DFT results

Cd2MnTe3 (P3m1), start: HSE06 | G₀W₀@HSE06 | bandgap from single-shot GW on top of HSE06 2.34 eV | minimum direct quasiparticle gap within a single spin channel (G_0W_0, HSE06 starting point) 2.34 eV | CBM spin splitting ΔE_CBM (G₀W₀/HSE06) 0.00 eV | VBM spin splitting (G0W0, HSE06 starting point) 0.00 eV